a 5-atom Cu cluster on bare α-Al2O3(0001), unreacted with the surface by r²SCAN+rVV10 (remark: this method missed its lab check; the flat form isn't level) => energy of the heaped or upright form less the flat-lying form 0.35 eV
a 2-atom Mo cluster on β-Si3N4(10-10) with 4.5 NH2 and 4.5 NH per nm², unreacted with the surface by DFT (PBEsol) (remark: the same calculation in r2SCAN+rVV10 missed its lab check; may include a change of the surface itself; the flat form isn't level) => energy of the heaped or upright form less the flat-lying form -0.05 eV
adsorbed Ta cluster of size n = 5 on Cu(100), prior to any reaction with the substrate by r²SCAN+rVV10 (remark: this method missed its lab check) => energy of the heaped or upright form less the flat-lying form -0.34 eV
Ir_6 on NH-terminated TiN(111), NH filling every site of the next N layer, prior to any reaction with the substrate by r²SCAN+rVV10 (remark: this method missed its lab check; a lower flat form between the capping groups may have been missed; a larger cell may hold a lower, longer shape; an idealized termination) => energy of the heaped or upright form less the flat-lying form -1.92 eV
W_3 cluster on monolayer MoS₂, prior to any reaction with the substrate by DFT (PBEsol) (remark: the same calculation in r2SCAN+rVV10 missed its lab check; rests on an intact structure that is metastable against reacting with the surface) => energy of the heaped or upright form less the flat-lying form -0.02 eV
Sb_5 cluster on monolayer WSe₂, prior to any reaction with the substrate by rev-vdW-DF2 (remark: the same calculation in r2SCAN+rVV10 missed its lab check) => energy of the heaped or upright form less the flat-lying form -0.81 eV
adsorbed Cu cluster of size n = 4 on Rh(111), prior to any reaction with the substrate by DFT (PBEsol) (remark: the same calculation in r2SCAN+rVV10 missed its lab check) => energy of the heaped or upright form less the flat-lying form 0.94 eV
Pd_2/CH₃–Si(111) (one CH₃ on each top-layer Si atom), prior to any reaction with the substrate by HSE06+D3(BJ)//r²SCAN+rVV10 (remark: the same calculation in r2SCAN+rVV10 missed its lab check; an atom lies within the surface; a lower flat form between the capping groups may have been missed; a much lower form may have been missed; rests on an intact structure that is metastable against reacting with the surface; a lower structure may have been missed; the heaped form may be barely stable, or a saddle) => energy of the heaped or upright form less the flat-lying form -0.90 eV
Ir_6 on α-cristobalite SiO₂(101) with 4.9 F/nm², prior to any reaction with the substrate by DFT (PBEsol) (remark: the same calculation in r2SCAN+rVV10 missed its lab check; rests on an intact structure that is metastable against reacting with the surface; the flat form isn't level) => energy of the heaped or upright form less the flat-lying form -1.18 eV
3-atom Au cluster on bare distorted cubic TaN(100), prior to any reaction with the substrate by r²SCAN+rVV10 (remark: this method missed its lab check; the slab's magnetism may be an artefact; a soft, vacancy-free slab, unlike the real crystal) => energy of the heaped or upright form less the flat-lying form 1.04 eV